According to r2SCAN with half a core hole, an O atom (neighbours Zn at 1.96 Å (which has 4 O), Zn at 2.06 Å (5 O), In at 2.11 Å (4 O), In at 2.17 Å (6 O)) in amorphous oxide with a metal composition of In:Ga:Zn = 2:1:2 (quenched structure 1, no defects, broadening of 1 eV, energy axis shifted so the ZnO peak matches experiment) (remark: such values missed their lab check; a learned potential made the glass) has a X-ray absorption onset E_onset at the O K edge (0.25 Mb criterion) of 531.95 eV, an O K-edge XAS centroid (528–548 eV) of 538.35 eV, an oxygen K-edge absorption peak energy (1st of 3 peaks) of 535.4 eV, an O K-edge NEXAFS peak energy (2nd peak out of 3) of 536.9 eV and an energy position of peak 3 of 3 in the O K-edge absorption spectrum of 539.8 eV. According to r2SCAN with half a core hole, the O atom (of those within 4 Å) whose 1s level changes most at an O vacancy (charge +2) in low-density a-InGaZnO4 model with ρ = 5.24 g·cm⁻³ (remark: such values missed their lab check; a learned potential made the glass; most sites include a lasting rearrangement of the glass) has a 16-site average of the O K-shell photoabsorption threshold Eth (0.25 Mb crossing, 1 eV smearing, calibrated to the experimental ZnO peak position) of 531.66 eV, a minimum O K-edge absorption onset over 16 sites (cross-section threshold 0.25 Mb, 1 eV broadening, calibrated to the measured ZnO peak) of 530.61 eV, an onset energy E_onset of the O K absorption edge at 0.25 Mb (largest of 16 site values, 1 eV broadening, calibrated against the measured ZnO peak) of 532.56 eV, a 1σ dispersion in the onset position of the oxygen K absorption edge over 16 sites of 0.61 eV, a centroid of the O K-edge X-ray absorption spectrum between 528 and 548 eV, broadened by 1 eV, aligned to the experimental peak of ZnO and averaged over 16 sites of 538.70 eV and a lowest O K-edge XAS centroid among 16 sites (528–548 eV window, 1 eV broadening, aligned to the experimental peak of ZnO) of 538.27 eV. At the r2SCAN with half a core hole level, an O atom (neighbours In at 2.09 Å (which has 6 O), In at 2.15 Å (6 O), In at 2.18 Å (6 O), In at 2.32 Å (6 O)) in In2O3 in the amorphous phase (quenched structure 2, no defects, broadening of 1 eV, energy axis shifted so the ZnO peak matches experiment) (remark: such values missed their lab check; a learned potential made the glass) shows a X-ray absorption onset E_onset at the O K edge (0.25 Mb criterion) of 531.30 eV, an O K-edge XAS centroid (528–548 eV) of 538.43 eV, an oxygen K-edge absorption peak energy (1st of 3 peaks) of 534.0 eV, an O K-edge NEXAFS peak energy (2nd peak out of 3) of 538.7 eV and an energy position of peak 3 of 3 in the O K-edge absorption spectrum of 547.1 eV. At the LAK with a full core hole on r2SCAN geometries level, an O atom (neighbours In at 2.10 Å (which has 5 O), In at 2.15 Å (6 O), In at 2.19 Å (5 O), In at 2.32 Å (6 O)) in amorphous oxide with a metal composition of In:Ga:Zn = 10:1:1 (quenched structure 2, no defects, broadening of 1 eV, energy axis shifted so the ZnO peak matches experiment) (remark: such values missed their lab check; a learned potential made the glass) shows a X-ray absorption onset E_onset at the O K edge (0.25 Mb criterion) of 531.80 eV, an O K-edge XAS centroid (528–548 eV) of 538.42 eV, an oxygen K-edge absorption peak energy (1st of 3 peaks) of 533.6 eV, an O K-edge NEXAFS peak energy (2nd peak out of 3) of 537.1 eV and an energy position of peak 3 of 3 in the O K-edge absorption spectrum of 541.5 eV. According to r2SCAN with a full core hole, an O atom (neighbours Ga at 2.02 Å (which has 5 O), In at 2.17 Å (5 O), In at 2.19 Å (6 O), Ga at 2.27 Å (4 O); 2.37 Å from the defect) at an O vacancy (charge 0; the missing O was bonded to 3 In and 1 Ga; nearest metals Ga at 1.8 Å, In at 1.8 Å, In at 2.2 Å, In at 2.5 Å and Ga at 3.3 Å) in a-In-Ga-O (cation ratio In:Ga = 1:1) (convolved with a 1 eV broadening function, energies calibrated on the observed peak of ZnO) (remark: such values missed their lab check; a learned potential made the glass) has a X-ray absorption onset E_onset at the O K edge (0.25 Mb criterion) of 531.10 eV, an O K-edge XAS centroid (528–548 eV) of 538.16 eV, an oxygen K-edge absorption peak energy (1st of 2 peaks) of 534.4 eV and an O K-edge NEXAFS peak energy (2nd peak out of 2) of 538.5 eV. At the LAK with a full core hole on r2SCAN geometries level, an O atom (neighbours Zn at 1.98 Å (which has 4 O), Zn at 2.00 Å (4 O), Zn at 2.06 Å (4 O), Zn at 2.09 Å (4 O)) in a-In-Zn-O (cation ratio In:Zn = 1:3) (quenched structure 1, no defects, broadening of 1 eV, energy axis shifted so the ZnO peak matches experiment) (remark: such values missed their lab check; a learned potential made the glass) shows a X-ray absorption onset E_onset at the O K edge (0.25 Mb criterion) of 531.94 eV, an O K-edge XAS centroid (528–548 eV) of 538.29 eV, an oxygen K-edge absorption peak energy (1st of 3 peaks) of 534.1 eV, an O K-edge NEXAFS peak energy (2nd peak out of 3) of 539.0 eV and an energy position of peak 3 of 3 in the O K-edge absorption spectrum of 543.7 eV. At the r2SCAN with half a core hole level, an O atom (neighbours In at 2.09 Å (which has 4 O), In at 2.15 Å (5 O), In at 2.21 Å (5 O), In at 2.44 Å (6 O); 1.77 Å from the defect) at an O vacancy (charge +2; the missing O was bonded to 4 In; nearest metals In at 1.7 Å, In at 2.1 Å, In at 2.3 Å, In at 2.5 Å and Zn at 3.2 Å) in amorphous oxide with a metal composition of In:Ga:Zn = 5:1:6 (convolved with a 1 eV broadening function, energies calibrated on the observed peak of ZnO) (remark: such values missed their lab check; a learned potential made the glass; includes a lasting rearrangement of the glass) shows a X-ray absorption onset E_onset at the O K edge (0.25 Mb criterion) of 530.98 eV, an O K-edge XAS centroid (528–548 eV) of 538.22 eV, an oxygen K-edge absorption peak energy (1st of 4 peaks) of 532.8 eV, an O K-edge NEXAFS peak energy (2nd peak out of 4) of 537.3 eV, an energy position of peak 3 of 4 in the O K-edge absorption spectrum of 539.0 eV and an O K-edge XAS peak position (4th of 4 peaks) of 544.2 eV. At the LAK with a full core hole on r2SCAN geometries level, an O atom (of a hydroxyl; neighbours Zn at 2.04 Å (which has 5 O), Zn at 2.09 Å (4 O), In at 2.15 Å (6 O); H at 1.028 Å; 1.03 Å from the defect) at interstitial H (charge +1; as a hydroxyl; nearest metals Zn at 2.5 Å, Zn at 2.7 Å, In at 2.7 Å, Zn at 2.7 Å and Ga at 2.8 Å) in amorphous In-Ga-Zn oxide (In:Ga:Zn = 1:3:6) (1 eV broadening, energy scale calibrated to ZnO's measured peak) (remark: such values missed their lab check; a learned potential made the glass; includes a lasting rearrangement of the glass) shows a X-ray absorption onset E_onset at the O K edge (0.25 Mb criterion) of 533.20 eV, an O K-edge XAS centroid (528–548 eV) of 539.73 eV and an oxygen K-shell absorption peak energy Ep (only peak) of 539.5 eV. At the r2SCAN with half a core hole level, an O atom (neighbours Ga at 1.83 Å (which has 4 O), Zn at 1.96 Å (4 O), In at 2.19 Å (6 O), In at 2.40 Å (6 O)) in amorphous oxide with a metal composition of In:Ga:Zn = 5:1:3 (quenched structure 1, no defects, broadening of 1 eV, energy axis shifted so the ZnO peak matches experiment) (remark: such values missed their lab check; a learned potential made the glass) shows a X-ray absorption onset E_onset at the O K edge (0.25 Mb criterion) of 532.47 eV, an O K-edge XAS centroid (528–548 eV) of 538.87 eV, an oxygen K-edge absorption peak energy (1st of 3 peaks) of 534.6 eV, an O K-edge NEXAFS peak energy (2nd peak out of 3) of 537.5 eV and an energy position of peak 3 of 3 in the O K-edge absorption spectrum of 539.4 eV. At the LAK with a full core hole on r2SCAN geometries level, the mean spectrum of 8 random O atoms in amorphous oxide with a metal composition of In:Ga:Zn = 1:1:2 (quenched structure 2, no defects, broadening of 1 eV, energy axis shifted so the ZnO peak matches experiment) (remark: such values missed their lab check; a learned potential made the glass) shows a X-ray absorption onset E_onset at the O K edge (0.25 Mb criterion) of 531.85 eV, an O K-edge XAS centroid (528–548 eV) of 538.45 eV and an oxygen K-shell absorption peak energy Ep (only peak) of 534.3 eV. At the LAK with a full core hole on r2SCAN geometries level, a hydroxyl's O at interstitial H (charge +1) in amorphous In-Ga-Zn oxide (In:Ga:Zn = 4:1:1) (remark: such values missed their lab check; a learned potential made the glass; some sites aren't minima in HSE06; some sites include a lasting rearrangement of the glass) shows an onset energy E_onset of the O K absorption edge at 0.25 Mb (average of the 5 sites with a first coordination shell of 3 In, 1 eV broadening, calibrated against the measured ZnO peak) of 533.37 eV, a centroid of the O K-edge X-ray absorption spectrum between 528 and 548 eV, broadened by 1 eV, aligned to the experimental peak of ZnO and averaged over 16 sites of 539.37 eV, a lowest O K-edge XAS centroid among 16 sites (528–548 eV window, 1 eV broadening, aligned to the experimental peak of ZnO) of 538.90 eV, an O K-edge absorption centroid (528–548 eV, 1 eV broadening, calibrated to the measured ZnO peak, maximum over 16 sites) of 539.95 eV, a 1σ spread of the O K-edge absorption centroid over 16 sites of 0.29 eV and a mean O K-edge centroid energy for O bonded to 2 In (3 sites, 528–548 eV window, 1 eV broadening, calibrated against the experimental ZnO peak) of 539.27 eV. According to r2SCAN with half a core hole, an O atom (neighbours Ga at 1.83 Å (which has 4 O), Ga at 1.88 Å (4 O), Ga at 2.01 Å (5 O)) in amorphous Ga2O3 (defect-free, quenched sample 4, 1 eV broadening, energy scale calibrated to ZnO's measured peak) (remark: such values missed their lab check; a learned potential made the glass) has a X-ray absorption onset E_onset at the O K edge (0.25 Mb criterion) of 532.91 eV, an O K-edge XAS centroid (528–548 eV) of 539.11 eV, an oxygen K-edge absorption peak energy (1st of 3 peaks) of 534.9 eV, an O K-edge NEXAFS peak energy (2nd peak out of 3) of 538.5 eV and an energy position of peak 3 of 3 in the O K-edge absorption spectrum of 541.1 eV.